DFT results

Q: What does HISS give for a (001)-oriented YPo surface (Fm3̄m) (9.4 Å thick layer)?
A: The calculated electronic band gap is 0.0 eV.

Task: estimate the HSE03 result for a (110)-oriented HfRhPdSn surface (F4̄3m) (6.9 Å thick layer).
Answer: calculated electronic band gap 0.0 eV

Q: What does HSEsol give for CsRbNaAs (P6₃mc)?
A: The calculated electronic band gap is 0.7 eV.

Q: What does PBEsol give for a (001)-oriented α-iron disilicide surface (20.4 Å thick layer)?
A: The calculated electronic band gap is 0.0 eV.
Measurements on bulk FeSi2 (β, Cmce) find a band gap of 0.85 eV (direct).

Q: What does PBEsol+D3 give for BaSrSn₃O₈ (Cm)?
A: The calculated electronic band gap is 2.0 eV.

Task: estimate the HSE06 result for ordered RuSi₀.₇₅Ge₀.₂₅ (R3).
Answer: calculated electronic band gap 0.7 eV

Q: What does GAM give for HfZrSn (Pnma)?
A: The calculated electronic band gap is 0.0 eV.

Q: What does r2SCAN+rVV10 give for a (110)-oriented Rb₃CoH₆ surface (Fm3̄m) (11.9 Å thick layer)?
A: The calculated electronic band gap is 1.5 eV.

Task: estimate the MS0 result for Rb₂PdO₂ (Immm).
Answer: calculated electronic band gap 2.0 eV

Task: estimate the HSE12 result for a (112̄0)-oriented barium nickelate surface (P6₃mc) (5.6 Å thick layer).
Answer: calculated electronic band gap 3.4 eV

Q: What does HSE12s give for W₅Ag₂ (C2/m)?
A: The calculated electronic band gap is 0.0 eV.

Task: estimate the HSE06 result for a (111)-oriented Zr₂Ir₆B surface (Fm3̄m) (13.9 Å thick layer).
Answer: calculated electronic band gap 0.0 eV

Q: What does HSEsol give for a (010)-oriented ordered AlAs₀.₆Sb₀.₄ surface (Cm) (6.2 Å thick layer)?
A: The calculated electronic band gap is 0.8 eV.

Task: estimate the HSE06 result for a (110)-oriented CdSn₃Te₄ surface (P4/mmm) (9.3 Å thick layer) (remark: doubtful).
Answer: calculated electronic band gap 0.6 eV
Experiment gives CdSn3Te4 (rock salt, Fm-3m) an optical gap of 0.8 eV (film, 298 K, direct, approximate, optical transmission).

Task: estimate the HSE06 result for a (100)-oriented ordered AlP₀.₅As₀.₅ surface (Pmn2₁) (7.9 Å thick layer).
Answer: calculated electronic band gap 2.5 eV

Q: What does rev-vdW-DF2 give for ScZr₂Al₃ (Imma)?
A: The calculated electronic band gap is 0.0 eV.